Calculated properties

Crystal, Symmetry, Theory, Phonon-limited resistivity at 300 K along the best direction [μΩ cm], Ratio of the highest to the lowest resistivity by direction, Phonon-limited resistivity at 77 K by Ziman's formula [μΩ cm], Rise of the phonon-limited resistivity with temperature at 300 K [% per K], Drude lifetime of the electrons at 300 K [fs], Plasma energy in PBEsol [eV]
Nb2CH, "P3m1, trigonal", DFT (PBEsol), 9.53, 1.01, 0.89, 0.433, 17.3, 5.44